Simulation summary

When Tc on Al's site in alpha-Al2O3 in R-3c (charge +1, spin 3/2, about C3 symmetry, nucleus: Al with 6 O at 1.82 to 2.01 Å, 2.86 Å from the atom with the most spin, mean of 3 alike) is calculated with r2SCAN on HSE06 geometries, the ²⁷Al C_Q is -2.47 MHz and the net unpaired spin inside the atomic Voronoi polyhedron is 0.003 electrons.
We ran HSE on O on N's site next to O on N's site in wurtzite AlN in P63mc (charge +1, spin 1/2, about Cs symmetry, nucleus: Al with 3 N at 1.88 to 1.91 Å and 1 O at 1.98 Å, 2.96 Å from the atom with the most spin, mean of 2 alike) (remark: this charge is never the stable one) and found that its ²⁷Al C_Q is 10.7 MHz, its electric field gradient asymmetry parameter is 0.23, its net unpaired spin inside the atomic Voronoi polyhedron is 0.108 electrons, its N_s↑ − N_s↓ in the atom's PAW sphere is 0.004 electrons, its integrated p spin density inside the atomic PAW sphere is 0.013 electrons and its d-projected spin magnetization within the atom's PAW sphere is 0.009 electrons.